Computed values

At the r2SCAN level, interstitial Cu in HfO2 [Pca21] shows a Q_Bader(Cu), q = +3 of 1.18 e, a Q_Bader(Cu), q = +2 of 1.03 e, a Q_Bader(Cu), q = +1 of 0.66 e and a Q_Bader(Cu), q = -1 of -0.09 e. At the r2SCAN level, the Cu interstitial (Cu_i) in polar orthorhombic ZrO2 shows a Q_Bader(Cu), q = +3 of 1.19 e, a Q_Bader(Cu), q = +2 of 1.04 e, a Q_Bader(Cu), q = +1 of 0.67 e and a Q_Bader(Cu), q = -1 of 0.01 e. At the r²SCAN+rVV10 level, a top Cu atom (originally bonded to 4 Cl) carrying 1 hfac (the surface has 1 Cl fewer) on CuCl2(001) (1.67 nm² cell) (remark: a lower magnetic state may exist) shows a Cu Bader charge of 1.12 e, a combined Bader charge of the ligands of -0.61 e, an outward relaxation of the Cu atom of 1.76 Å, a shortest bond length between the Cu atom and the surface of 2.24 Å and a number of unbroken bonds between the Cu atom and the surface of 3. At the r²SCAN+rVV10 level, the Cu interstitial (Cu_i) in alpha-GeSe shows a Q_Bader(Cu), q = +1 of 0.32 e and a Q_Bader(Cu), q = -1 of 0.21 e.